| Crystal | Symmetry | Case | Functional | Remark | Result |
|---|---|---|---|---|---|
| zinc-blende CdTe | F-43m | F on Te's site, charge -1, C2v symmetry, local vibrational mode: the 2nd highest of 2 | HSE06 at r2SCAN's lattice | may lie within the host's longitudinal optical band | harmonic wavenumber (64-site cell, one k-point) 164 cm-1 |
| zinc-blende GaAs | - | Be–O defect pair (Be(Ga)–O(As)), charge 0, C3v symmetry, local vibrational mode: the highest of 3, 2-fold degenerate | PBEsol at r2SCAN's lattice | - | harmonic wavenumber (64-site cell, one k-point) 567 cm-1 |
| hydroxylated monoclinic HfO2(-111), with 2.3 terminal OH and 2.3 bridging OH per nm² | - | band of the bend of OH bonded to two Hf (the 3rd highest in wavenumber of 4 such; one mode per cell) at the reacting site after the step (O)2HfCl2* + H2O → (O)2HfCl(OH)* + HCl (earlier: HfCl4 binds at O-H and loses Cl as HCl, then the grafted group loses Cl as HCl to another O-H), 1.3 nm² cell | PBEsol | such values missed their lab check in r2SCAN+rVV10; the product may have lower forms | harmonic wavenumber 875 cm-1 |
| Ru(0001) with hcp-site O at one-quarter-monolayer coverage in a (2×2) arrangement | - | band of the torsion of CH3 bonded to three Ru (one mode per cell) at the reacting site after the step AlMe3 → AlMe2* + Me*, 1.0 nm² cell | PBEsol | such values missed their lab check in r2SCAN+rVV10; the product may have lower forms | harmonic wavenumber 364 cm-1 |
| tetragonal rutile SnO2 | - | C-on-O substitution, charge -1, C2v symmetry, local vibrational mode: the only one, mainly a stretch of Sn-C | PBEsol at r2SCAN's lattice | its lab check passed, but had no case like this | harmonic wavenumber 881 cm-1 |
| 4H-SiC | - | Si–vacancy defect pair (Si(C)–V(C)), 4H polytype, charge +1, C1 symmetry, local vibrational mode: the highest of 2, in a phonon gap | r2SCAN | its lab check passed, but had no case like this | harmonic wavenumber 663 cm-1; harmonic wavenumber (³⁰Si in place of ²⁸Si at the defect's Si) 653 cm-1 |
| HfZrO4 | Pc | Ta–H defect pair (Ta(Hf)–H(i)), polar orthorhombic phase, Hf and Zr in alternate (001) planes, charge -1, C1 symmetry, local vibrational mode: the 3rd highest of 3 | HSE06 at r2SCAN's lattice | - | harmonic wavenumber 1016 cm-1 |
| Ir(111)-(2×2)-O (fcc hollow, 1/4 ML) | - | band of the rock of CH2 bonded to two C (mixed with the twist of CH2 bonded to C and Ir; bend of CH bonded to two C and Ru; the higher in wavenumber of 2 such; one mode per cell) at the reacting site after the step Ru(EtCp)2 → C14H17Ru* + H* (Ru(EtCp)2 dissociates at a C-H bond of an ethyl's CH3), 1.0 nm² cell | PBEsol | such values missed their lab check in r2SCAN+rVV10; the product may have lower forms | harmonic wavenumber 816 cm-1 |
| bixbyite In2O3 | Ia-3 | Si on In's site next to a vacancy of O, charge +3, C1 symmetry, local vibrational mode: the 3rd highest of 4, mainly a stretch of O-Si | HSE06 at r2SCAN's lattice | its lab check passed, but had no case like this | harmonic wavenumber 781 cm-1 |
| α-cristobalite SiO2(101) with 4.9 single silanols per nm² | - | band of the bend of OH bonded to Si (mixed with the torsion of OH bonded to Si; the lower in wavenumber of 2 such; one mode per cell) at the reacting site after the step O-HfI3* + NH3 → O-HfI2(NH2)* + HI (earlier: HfI4 binds at O-H and loses I as HI), 1.6 nm² cell | rev-vdW-DF2 | such values missed their lab check in r2SCAN+rVV10; the product may have lower forms | harmonic wavenumber 848 cm-1 |
| wurtzite AlN | P63mc | B–Y defect pair (B(Al)–Y(Al)), charge 0, Cs symmetry, local vibrational mode: the highest of 3, mainly a stretch of N-B | RPBE at r2SCAN's lattice | - | harmonic wavenumber 1049 cm-1 |
| H–Si(100)(2×1) with one Si–H bond per dimer atom | - | band of the bend of CH bonded to two C (the 7th highest in wavenumber of 9 such; one mode per cell) at the reacting site after the step Si-H* + SiPh(OMe)3 → Si-SiPh(OMe)2* + MeOH, 1.2 nm² cell | PBEsol | the product may have lower forms | harmonic wavenumber 836 cm-1 |
| clean Co(0001) | - | band of the bend of CH bonded to two C and Co (the 3rd highest in wavenumber of 3 such; 2 modes per cell) at the reacting site after the step aniline → NHPh* + H* (aniline dissociates at a bond to H), 0.8 nm² cell | rev-vdW-DF2 | such values missed their lab check in r2SCAN+rVV10; the product may have lower forms | harmonic wavenumber (intensity-weighted mean) 731 cm-1 |
| β-Si3N4(0001) with 6.0 NH2/nm² and 6.0 NH/nm² | - | band of the Si-N stretch of NH2 bonded to Si (one mode per cell) at the reacting site after the step N-H* + SiMe2(NMe2)2 → N-SiMe(NMe2)2* + CH4, 1.5 nm² cell | r2SCAN+rVV10 | such values missed their lab check in r2SCAN+rVV10; the product may have lower forms | harmonic wavenumber 849 cm-1; harmonic wavenumber with D in place of H 812 cm-1 |
| α-Al2O3(0001) (hydroxylated, bridging OH: 15.3 nm⁻²) | - | band of the umbrella of CH3 bonded to C (2 modes per cell) at the reacting site after the step Ru(dmbd)(CO)3 → Ru(dmbd)(CO)2* + CO (dmbd = 2,3-dimethylbutadiene), 1.4 nm² cell | r2SCAN+rVV10 | such values missed their lab check in r2SCAN+rVV10; the product may have lower forms | harmonic wavenumber (intensity-weighted mean) 1400 cm-1 |
| clean Mo(110) | - | band of the bend of SiH bonded to three Mo (the lower in wavenumber of 2 such; one mode per cell) at the reacting site before the step Cl* + SiH3* → SiH3Cl (earlier: SiH3Cl dissociates at its bond to Cl), 1.1 nm² cell | PBEsol | such values missed their lab check in r2SCAN+rVV10 | harmonic wavenumber 475 cm-1 |
| Cu2O | Pn-3m | N on O's site next to Zn on Cu's site, charge 0, C3v symmetry, local vibrational mode: the highest of 2, mainly a stretch of Zn-N | HSE06 at r2SCAN's lattice | its lab check passed, but had no case like this | harmonic wavenumber 729 cm-1 |
| clean Al(111) | - | gain peak (mostly the antisymmetric C-H stretch of CH3 bonded to N; the 3rd highest in wavenumber of 5 such) in the infrared difference spectrum (after less before, reacting groups only, field normal to the surface, 20 cm-1 line width) of the step Hf(NMe2)4 → Hf(NMe2)3* + NMe2*, 1.1 nm² cell | r2SCAN+rVV10 | such values missed their lab check in r2SCAN+rVV10; the product may have lower forms | harmonic wavenumber 3021 cm-1 |
| wurtzite GaN | - | Fe–Be defect pair (Fe(Ga)–Be(i)), charge +2, Cs symmetry, local vibrational mode: the highest of 5 | HSE06 at r2SCAN's lattice | - | harmonic wavenumber 860 cm-1 |
| 2H-MoS2 | P63/mmc | O–O defect pair (O(S)–O(S)), 2H polytype, at the measured lattice, charge 0, D3h symmetry, local vibrational mode: the 3rd highest of 4, shared by the defect's O and O, 2-fold degenerate | HSE06 | may lie within the host's longitudinal optical band | harmonic wavenumber 502 cm-1 |
| Si0.5Ge0.5(100) with OH on the Si atom and H on the Ge atom of every dimer, alternating sides along the row | - | band of the bend of OH bonded to Si (mixed with the Si-O stretch of OH bonded to Si; motion of the slab's own bonds; one mode per cell) at the reacting site before the step O-H* + Hf(NMe2)4 → O-Hf(NMe2)3* + HNMe2, 1.2 nm² cell | r2SCAN+rVV10 | one random arrangement of the alloy | harmonic wavenumber 892 cm-1 |
| quartz-type GeO2 | - | Si–Y defect pair (Si(Ge)–Y(Ge)), charge -1, C1 symmetry, local vibrational mode: the highest of 7, mainly a stretch of O-Si | PBEsol at r2SCAN's lattice | its lab check passed, but had no case like this; the structure may be metastable in r2SCAN | harmonic wavenumber 1030 cm-1 |
| bare Au(111) | - | band of the rock of CH3 bonded to Si (mixed with the antisymmetric Si-C stretch of CH3 bonded to Si; the 2nd highest in wavenumber of 3 such; 2 modes per cell) at the reacting site after the step SiMe3(NMe2) → SiMe3* + NMe2*, 1.2 nm² cell | PBEsol | such values missed their lab check in r2SCAN+rVV10; the real surface's full reconstruction is left out; the product may have lower forms | harmonic wavenumber (intensity-weighted mean) 720 cm-1 |
| bare W(110) | - | band of the C-O stretch of O bonded to C and W (mixed with the antisymmetric deformation of CH3 bonded to C; the higher in wavenumber of 2 such; one mode per cell) at the reacting site after the step Ru(dmbd)(CO)3 → Ru(dmbd)(CO)2* + CO* (dmbd = 2,3-dimethylbutadiene), 1.1 nm² cell | PBEsol | such values missed their lab check in r2SCAN+rVV10; the product may have lower forms | harmonic wavenumber 1391 cm-1 |